Computed values

The reaction Te-O + NH3 → Te-NH2 + H-O of one molecule with one Te-O bond in TeO2 in non-crystalline form (single site chosen for a low-energy product: bond length 2.12 Å, Te under attack with 4 O neighbors, departing O with 2 Te neighbors and a bond angle of 141°) was studied in rev-vdW-DF2 on r2SCAN+rVV10 geometries (remark: barely checked against measurements; a learned potential made the glass; other bonds change too; probably about 0.2 eV too low, to judge by coupled cluster on molecules; the highest of 2 saddles), where its activation barrier (from the molecule's lowest state beside the bond) equals 0.10 eV.
Within DFT-PBEsol, Co diffusion along the Cu(111)/O-terminated α-quartz SiO2(0001) coincidence interface (near-coincidence 4:1 cell, rotated through 0°, SiO2 layer under 2.8% and 2.8% in-plane strain) (remark: the same calculation in r2SCAN missed its lab check; an idealized interface; may depend on the cell's width) is found to have an activation energy including any defect formation (along [-101]) of 1.09 eV, an activation energy in the easiest direction minus the bulk's of -1.27 eV and an activation energy in the easiest direction minus the bulk's, plus the segregation energy of -1.31 eV.
Within transition-state theory on HSE06-D3(BJ)//r2SCAN+rVV10, the etch step (*Si)3Si(OH) + HBr(g) → (*Si)3SiBr + H2O(g) (HBr replacing OH) on OH-functionalized silicon (111) with a single Si-OH bond at each outermost atom (1.15 nm² slab model) (remark: r2SCAN+rVV10 missed its lab check on barriers; a higher saddle may lie on the way; the saddle covers only a later part of the step) is found to have a log10 of the rate constant of crossing the barrier in s⁻¹ (from the adsorbed state, 25 °C) of 1.6, a log10 of the rate constant of crossing the barrier in s⁻¹ (from the adsorbed state, 250 °C) of 6.3 and a log10 of the rate constant of crossing the barrier in s⁻¹ (from the adsorbed state, 600 °C) of 8.7.
Within r2SCAN+rVV10 + transition-state theory with a kT/h prefactor, V_O near the interfaces of SiO2 on the two polar faces of 4H-SiC (3.1 Å into the amorphous SiO2 from interface 1, the Si face, (0001), of 4H-SiC against SiO2, total charge 0, reaction: Si-Si + a free H atom → Si• + H-Si, or a bridge of H) (remark: one path at one site in one model; not checked against measurements) is found to have a log10 of the zero-point-corrected reverse rate per second (at 125 °C) of -10.4 and a log10 of the zero-point-corrected reverse rate per second (at 400 °C) of -0.7.